Calculated properties

[r2SCAN on r2SCAN+rVV10 geometries] hydroxylated β-Ga2O3(010) (5.8 terminal OH/nm², 5.8 bridging OH/nm²), adsorbed product of the step O-H* + O-GaEt2* → (O)2GaEt* + C2H6 (earlier: GaEt3 binds at O-H and loses Et as C2H6), 0.73 nm⁻² coverage (remark: the product may have lower forms): shift of the vacuum level by the adsorbate (relative to the adsorbate-free surface) = 0.16 eV